Calculated properties

We ran DFT (r2SCAN) on Nb replacing Mo (site 1 of 2) in MoN in #194 (1-in-16 doping, with -0.8% equibiaxial strain parallel to (0001)) and found that its substitutional energy is -1.76 eV.
When Bi replacing Se in MoSeTe in #187 (1/8 substitution) is calculated with rev-vdW-DF2, the substitutional energy is 1.89 eV.